DFT results

[r2SCAN+rVV10] La2GaSb4 [P-4m2]: density = 6.82 g/cm³, energy above competing phases = 33 meV/atom, cohesive energy = 4.15 eV/atom, states at Fermi level = 0.27 per eV per atom
[r2SCAN+rVV10] Sr2NiZn [R3m]: density = 4.04 g/cm³, energy above competing phases = 7 meV/atom, cohesive energy = 2.75 eV/atom, states at Fermi level = 0.62 per eV per atom
[r²SCAN] GaTiTaO6 [P42nm]: density = 6.81 g/cm³, energy above competing phases = 24 meV/atom, cohesive energy = 6.49 eV/atom
[r²SCAN] Hf3N4Zr [No. 221]: density = 12.11 g/cm³, energy above competing phases = 51 meV/atom, cohesive energy = 7.38 eV/atom, states at Fermi level = 0.31 per eV per atom